First-principles data

At the ωB97M-V//ωB97X-D3(BJ) level, dissociative electron attachment to gas-phase SbCl5 yielding Cl⁻ and SbCl4 (remark: not checked against measurements) shows a minimum energy thermochemically required for the reaction at 0 K of -1.18 eV.
According to B2GP-PLYP-D3(BJ)//ωB97X-D3(BJ), the gas-phase dissociative electron attachment e⁻ + AlMe(NCO) → AlMe + NCO⁻ (remark: not checked against measurements) has a minimum energy thermochemically required for the reaction at 0 K of 0.32 eV.
At the ωB97M-V//ωB97X-D3(BJ) level, the gas-phase dissociative electron attachment e⁻ + Rh(NH2) → Rh + NH2⁻ (remark: not checked against measurements; a ground state's spin is unsure; an atom's spin-orbit lowering may be too small) shows a minimum energy thermochemically required for the reaction at 0 K of 2.07 eV.
At the B2GP-PLYP-D3(BJ)//ωB97X-D3(BJ) level, the gas-phase ion-pair formation e⁻ + GaH(OiPr) → Ga(OiPr)⁺ + H⁻ + e⁻ (remark: not checked against measurements) shows a minimum energy thermochemically required for the reaction at 0 K of 9.33 eV.
According to r2SCAN-D4//ωB97X-D3(BJ), the gas-phase dissociative electron attachment e⁻ + ReOF → ReO⁻ + F (remark: not checked against measurements) has a minimum energy thermochemically required for the reaction at 0 K of 4.60 eV.
According to CCSD(T)//ωB97X-D3(BJ), the gas-phase ion-pair formation e⁻ + ZnH(OEt) → ZnH⁻ + OEt⁺ (rearranged) + e⁻ (remark: not checked against measurements) has a minimum energy thermochemically required for the reaction at 0 K of 9.40 eV.
At the r2SCAN-D4//ωB97X-D3(BJ) level, the gas-phase ion-pair formation e⁻ + TeMe → Te⁻ + CH3⁺ + e⁻ (remark: not checked against measurements) shows a minimum energy thermochemically required for the reaction at 0 K of 10.36 eV.
According to CCSD(T)//ωB97X-D3(BJ), the gas-phase ion-pair process e⁻ + HfH3(SH) → HfH3⁺ + SH⁻ + e⁻ (remark: not checked against measurements) has a minimum energy thermochemically required for the reaction at 0 K of 9.40 eV.
At the PBE0-D3(BJ)//ωB97X-D3(BJ) level, the gas-phase dissociative ionization e⁻ + SnMe → Sn + CH3⁺ + 2 e⁻ (remark: not checked against measurements; an atom's spin-orbit lowering may be too small) shows a minimum energy thermochemically required for the reaction at 0 K of 12.22 eV.
At the ωB97M-V//ωB97X-D3(BJ) level, the gas-phase dissociative electron attachment e⁻ + Hf(OiPr)3 → Hf(OiPr)2⁻ + OiPr (remark: not checked against measurements) shows a minimum energy thermochemically required for the reaction at 0 K of 4.71 eV.
According to B2GP-PLYP-D3(BJ)//ωB97X-D3(BJ), the gas-phase dissociative ionization e⁻ + Et2S2 → CH3CH2SS⁺ + C2H5 + 2 e⁻ (parent molecule: diethyl disulfide) (remark: not checked against measurements) has a minimum energy thermochemically required for the reaction at 0 K of 10.81 eV.
At the PBE0-D3(BJ)//ωB97X-D3(BJ) level, the gas-phase ion-pair formation e⁻ + SiCl3(NiPr2) → SiCl2(NiPr2)⁺ + Cl⁻ + e⁻ (remark: not checked against measurements) shows a minimum energy thermochemically required for the reaction at 0 K of 7.57 eV.
At the CCSD(T)//ωB97X-D3(BJ) level, the gas-phase dissociative ionization e⁻ + Mg(OH)(OiPr) → Mg(OiPr)⁺ (rearranged) + OH + 2 e⁻ (remark: not checked against measurements) shows a minimum energy thermochemically required for the reaction at 0 K of 11.82 eV.
At the PBE0-D3(BJ)//ωB97X-D3(BJ) level, the gas-phase ion-pair formation e⁻ + HfCl3(NEt2) → HfCl2(NEt2)⁺ (rearranged) + Cl⁻ + e⁻ (remark: not checked against measurements) shows a minimum energy thermochemically required for the reaction at 0 K of 8.03 eV.
According to r2SCAN-D4//ωB97X-D3(BJ), the dipolar dissociation (DD) channel e⁻ + CHBrI → Br⁻ + [CHI]⁺ + e⁻ (gas phase) (remark: not checked against measurements) has a minimum energy thermochemically required for the reaction at 0 K of 8.42 eV.
According to CCSD(T)//ωB97X-D3(BJ), the gas-phase dissociative electron attachment e⁻ + Rh(OH)2 → Rh(OH) + OH⁻ (remark: not checked against measurements) has a minimum energy thermochemically required for the reaction at 0 K of 1.61 eV.
At the B2GP-PLYP-D3(BJ)//ωB97X-D3(BJ) level, the gas-phase dissociative ionization e⁻ + TeMe(SMe) → TeMe + SMe⁺ + 2 e⁻ (remark: not checked against measurements) shows a minimum energy thermochemically required for the reaction at 0 K of 11.24 eV.
According to B2GP-PLYP-D3(BJ)//ωB97X-D3(BJ), the gas-phase ion-pair process e⁻ + IrF3(OH) → IrF3⁺ + OH⁻ + e⁻ (remark: not checked against measurements; includes a large, rough spin-orbit shift; a ground state's spin is unsure) has a minimum energy thermochemically required for the reaction at 0 K of 12.25 eV.
At the PBE0-D3(BJ)//ωB97X-D3(BJ) level, the gas-phase dissociative ionization e⁻ + C2H2 → C2H⁺ + H + 2 e⁻ (parent molecule: acetylene) shows a minimum energy thermochemically required for the reaction at 0 K of 17.05 eV.
At the CCSD(T)//ωB97X-D3(BJ) level, the gas-phase dissociative electron attachment e⁻ + HfH2Cl2 → HfHCl2 + H⁻ (remark: not checked against measurements) shows a minimum energy thermochemically required for the reaction at 0 K of 2.58 eV.
According to r2SCAN-D4//ωB97X-D3(BJ), TiCl2(OAc)⁺ formation from gas-phase TiCl3(OAc) (e⁻ + TiCl3(OAc) → TiCl2(OAc)⁺ + Cl + 2e⁻) (remark: not checked against measurements) has a minimum energy thermochemically required for the reaction at 0 K of 11.19 eV.
According to r2SCAN-D4//ωB97X-D3(BJ), the gas-phase dissociative ionization e⁻ + Ga(SiMe3)Cl2 → Ga(SiMe3)Cl⁺ (rearranged) + Cl + 2 e⁻ (remark: not checked against measurements) has a minimum energy thermochemically required for the reaction at 0 K of 9.96 eV.
At the PBE0-D3(BJ)//ωB97X-D3(BJ) level, WCl2Br⁺ formation from gas-phase WCl3Br (e⁻ + WCl3Br → WCl2Br⁺ + Cl + 2e⁻) (remark: not checked against measurements; a ground state's spin is unsure) shows a minimum energy thermochemically required for the reaction at 0 K of 11.99 eV.
According to r2SCAN-D4//ωB97X-D3(BJ), the gas-phase dissociative electron attachment e⁻ + Hf(CH2SiMe3)Cl3 → HfCl3⁻ + CH2SiMe3 (remark: not checked against measurements) has a minimum energy thermochemically required for the reaction at 0 K of 2.26 eV.
According to PBE0-D3(BJ)//ωB97X-D3(BJ), the gas-phase DEA channel SnCl3(OH) + e⁻ → SnCl3⁻ + OH (remark: not checked against measurements) has a minimum energy thermochemically required for the reaction at 0 K of -0.55 eV.
According to B2GP-PLYP-D3(BJ)//ωB97X-D3(BJ), the gas-phase ion-pair formation e⁻ + Ru(C4H6)(CO) → Ru(CO)⁻ + 1,3-C4H6⁺ + e⁻ (ligand: butadiene) (remark: not checked against measurements; spin-contaminated) has a minimum energy thermochemically required for the reaction at 0 K of 10.57 eV.
According to ωB97M-V//ωB97X-D3(BJ), the gas-phase dissociative electron attachment e⁻ + SnMe3(OPh) → SnMe2(OPh)⁻ + CH3 (remark: not checked against measurements) has a minimum energy thermochemically required for the reaction at 0 K of 0.58 eV.
According to ωB97M-V//ωB97X-D3(BJ), the gas-phase dissociative ionization e⁻ + Hf(MeCp)Me → HfMe + MeCp⁺ + 2 e⁻ (remark: not checked against measurements; spin-contaminated; a ground state's spin is unsure) has a minimum energy thermochemically required for the reaction at 0 K of 12.30 eV.
According to B2GP-PLYP-D3(BJ)//ωB97X-D3(BJ), the gas-phase dissociative ionization e⁻ + GeF4(NCMe) → GeF4⁺ + MeCN + 2 e⁻ (NCMe: acetonitrile) (remark: not checked against measurements) has a minimum energy thermochemically required for the reaction at 0 K of 15.25 eV.
According to PBE0-D3(BJ)//ωB97X-D3(BJ), SiH2I⁺ formation from gas-phase SiH2BrI (e⁻ + SiH2BrI → SiH2I⁺ + Br + 2e⁻) (remark: not checked against measurements) has a minimum energy thermochemically required for the reaction at 0 K of 11.53 eV.
At the B2GP-PLYP-D3(BJ)//ωB97X-D3(BJ) level, the gas-phase dissociative electron attachment e⁻ + CrBr → Cr⁻ + Br (remark: not checked against measurements; includes a large, rough spin-orbit shift) shows a minimum energy thermochemically required for the reaction at 0 K of 2.86 eV.
At the B2GP-PLYP-D3(BJ)//ωB97X-D3(BJ) level, the gas-phase dissociative ionization e⁻ + GaMe3(NMe3) → GaMe2(NMe3) + CH3⁺ + 2 e⁻ (remark: not checked against measurements) shows a minimum energy thermochemically required for the reaction at 0 K of 13.09 eV.